Computed values

compound; space group; system; functional; surface energy [J m-2]
CrB4; Pnnm; (010) surface, ending in B over B and Cr; DFT-r2SCAN; 3.48
inverse spinel copper(II) gallate; Imma, orthorhombic; (100) surface, terminated by half a layer of CuO2 over Ga2O2; DFT-r2SCAN; 1.21
Mo2N; Pmmn; (011) surface, ending in N (out of MoN) over Mo (out of MoN) and Mo; DFT-r2SCAN; 2.87
Co3LuB2; P6/mmm, hexagonal; (11-20) surface, terminated by half a layer of Co over LuCoB2; DFT-r2SCAN; 2.80